First-principles data

1. beta-Ga2O3, interstitial Zn, q = +2, defect density 1×10²⁰ cm⁻³, without phonon-carrier scattering: PBEsol (partly with r²SCAN force constants) + T-matrix and Boltzmann transport (remark: the same calculation in r2SCAN missed its lab check on dopants that give free carriers; the defect's scattering is probably a little low; the longest shear waves are probably too slow) mean phonon-defect scattering rate (1 THz) 1.4 ns⁻¹